First-principles data

bare Si(100) p(2×2) surface with tilted dimers, Cl atom (bonded to Si of the surface; one of 2 alike) of reacted SOCl2 (split into OS (on Si) and 2 × Cl (on Si)), adsorbed at an areal density of 0.85/nm² by r2SCAN+rVV10 (remark: other products may be lower) → Cl–Si bond length to the surface 2.07 angstrom, height along the surface normal, measured from the adsorbate-free slab's topmost heavy atom 1.7 angstrom
SiO2 (amorphous, 4.1 surface OH per nm²), Cl atom (in ClHSi; bonded to Si) of the adsorbed product of the step O-H* + O-SiHCl2* → (O)2SiHCl* + HCl (earlier: SiHCl3 binds at O-H and loses Cl as HCl), adsorbed at an areal density of 0.69/nm² by r2SCAN+rVV10 (remark: one small patch, and a learned potential made the glass; the surface is metastable, as it has a lower form; the product may have lower forms) → internuclear distance of the chlorine-silicon bond 2.02 angstrom, height along the surface normal, measured from the adsorbate-free slab's topmost heavy atom 2.2 angstrom
bare α-Al2O3 (0001) substrate, Cl atom (bonded to Si, and to Al of the surface) of intact adsorbed SiMe3Cl, adsorbed at an areal density of 0.73/nm² by r2SCAN+rVV10 (remark: at best metastable, as a reacted form is lower) → internuclear distance of the chlorine-silicon bond 2.17 angstrom, Cl–Al bond length to the surface 2.36 angstrom, height along the surface normal, measured from the adsorbate-free slab's topmost heavy atom 2.6 angstrom